Calculated properties

[optB86b-vdW on r²SCAN geometries] HfB2 (P6/mmm), W migration by the vacancy mechanism, on Hf's site, paired with a vacancy of Hf (remark: not checked against measurements; a lower path may be missing; activation energies built on it missed their lab check): migration barrier within the (001) plane = 6.97 eV, highest transition-state energy among the impurity hops, referenced to the ground-state impurity–vacancy complex = 6.97 eV
[RPBE] diffusion of the interstitial O along the coincidence interface of NiAl(110) with N-terminated wurtzite AlN(000-1), matched at 8:11 surface cells, rotated by 12.4°, AlN strained by 3.7% and -2.7% (remark: the same calculation in r2SCAN missed its lab check; an idealized interface; some host atoms leave their sites in the lowest form): migration barrier along [001] = 2.01 eV, migration barrier along [1-10] = 1.24 eV, lowest-direction migration energy relative to bulk = 1.15 eV, migration barrier in the easiest direction minus the bulk's, plus the segregation energy = -1.64 eV
[DFT-r2SCAN] cubic Y2O3 (Ia-3), Si migration by the interstitial mechanism, path: the lowest for long-range travel, charge 0 (remark: not checked against measurements): diffusion energy barrier = 1.44 eV
[DFT-r2SCAN] diffusion of the interstitial H along the coincidence interface of RhAl(110) with O-terminated α-quartz SiO2(0001), matched at 10:6 surface cells, rotated by 0°, SiO2 strained by 0.9% and -1.1% (remark: this method missed its lab check; an idealized interface; metastable, as the host can rebuild around the defect): migration barrier along [001] = 1.01 eV, migration barrier along [1-10] = 1.00 eV, lowest-direction migration energy relative to bulk = 0.65 eV, migration barrier in the easiest direction minus the bulk's, plus the segregation energy = -1.41 eV
[DFT-PBEsol] diffusion of the pair of substitutional Sb and a vacancy on Si sites along the (211) twin boundary in C11b MoSi2 (remark: not checked against measurements): migration barrier along [1-20] = 2.19 eV, migration barrier along [21-5] = 2.19 eV, lowest-direction migration energy relative to bulk = 1.22 eV
[RPBE] diffusion of the interstitial O along the (114)[1-10] symmetric tilt grain boundary in C11b WSi2 (remark: not checked against measurements): migration barrier along [1-10] = 1.80 eV, migration barrier along [22-1] = 1.80 eV, lowest-direction migration energy relative to bulk = 0.92 eV, migration barrier in the easiest direction minus the bulk's, plus the segregation energy = -1.56 eV
[DFT-r2SCAN] diffusion of the interstitial B in bulk NiAl (remark: this method missed its lab check): energy barrier for migration = 0.26 eV
[RPBE on r²SCAN geometries] V2N (P-31m), Rh migration by the interstitial mechanism (remark: not checked against measurements): migration barrier within the (001) plane = 2.11 eV, barrier to long-range 3D migration = 2.87 eV, formation energy of the highest transition state for Rh migration, referenced to bulk Rh = 6.28 eV
[PBEsol on r²SCAN geometries] Zr (P63/mmc), Ca migration by the vacancy mechanism, on Zr's site, paired with a vacancy of Zr (remark: not checked against measurements): barrier to long-range 3D migration = 0.70 eV, highest transition-state energy among the impurity hops, referenced to the ground-state impurity–vacancy complex = 0.18 eV, vacancy–solute binding energy, positive for attraction = 0.26 eV
[RPBE] migration of the complex of substitutional Ru and a vacancy on Al sites along the Σ3 (112) symmetric tilt grain boundary about [1-10] in CsCl-structured RhAl (remark: not checked against measurements; the defect's lowest form includes an antisite, and might come apart; a path might leave an antisite behind; not relaxed in its magnetic state): migration barrier along [11-1] = 2.71 eV
[RPBE] diffusion of the F interstitial or interstitialcy in bulk WC-type TaN (remark: not checked against measurements): energy barrier for migration = 3.36 eV
[DFT-r2SCAN] trigonal diniobium nitride (No. 162), interstitial osmium (Os_i) diffusion (remark: not checked against measurements): migration barrier within the (001) plane = 2.26 eV, barrier to long-range 3D migration = 2.99 eV, formation energy of the highest transition state for Os migration, referenced to bulk Os = 7.40 eV
[RPBE on r²SCAN geometries] tetragonal niobium trialuminide (No. 139), vacancy-mediated zinc diffusion, on Al's site, paired with a vacancy of Al (remark: not checked against measurements; activation energies built on it missed their lab check): migration barrier within the (001) plane = 1.03 eV, upper bound on the migration barrier for three-dimensional diffusion = 1.22 eV, highest transition-state energy among the impurity hops, referenced to the ground-state impurity–vacancy complex = 1.03 eV
[optB86b-vdW on r²SCAN geometries] trigonal tungsten semicarbide (No. 162), vacancy-mediated tantalum diffusion, on W's site, paired with a vacancy of W (remark: not checked against measurements; activation energies built on it missed their lab check): migration energy along [001] = 3.01 eV, upper bound on the migration barrier for three-dimensional diffusion = 3.06 eV, highest transition-state energy among the impurity hops, referenced to the ground-state impurity–vacancy complex = 2.53 eV
[optB86b-vdW on r²SCAN geometries] hexagonal osmium (No. 194), vacancy-mediated vanadium diffusion, on Os's site, paired with a vacancy of Os (remark: not checked against measurements): migration barrier within the (001) plane = 2.99 eV, upper bound on the migration barrier for three-dimensional diffusion = 3.02 eV, highest transition-state energy among the impurity hops, referenced to the ground-state impurity–vacancy complex = 1.65 eV, vacancy–solute binding energy, positive for attraction = -0.04 eV
[optB86b-vdW on r²SCAN geometries] orthorhombic titanium disilicide (No. 63), vacancy-mediated yttrium diffusion, on Ti's site, paired with a vacancy of Ti, axes a < c < b (remark: not checked against measurements; an upper bound; activation energies built on it missed their lab check): migration barrier within the (010) plane = 5.44 eV, upper bound on the migration barrier for three-dimensional diffusion = 6.43 eV, highest transition-state energy among the impurity hops, referenced to the ground-state impurity–vacancy complex = 4.92 eV